Computed values

vdW-DF2 gives BuOH adsorbed on Ru(0001), with a quarter layer of O in hcp hollows (2×2) (coverage 0.99 per nm², intact) a shortest bond length between an O atom of the adsorbate and an Ru atom of the surface of 2.36 Å.